{"formula": "monocation [In(C4H3O4)(OH)(H2O)4]⁺ in water solution", "case": "octahedral, singlet, ligand bound by 1 carboxyl O, protonated at carboxyl O; ligand, in any protonation state: maleate", "xc": "B3LYP-D4/C-PCM with no outer waters", "bond length from In to the ligand's carboxyl O [Å]": 2.165, "bond length from In to hydroxide [Å]": 2.047, "shortest bond length from In to water [Å]": 2.237, "longest bond length from In to water [Å]": 2.281}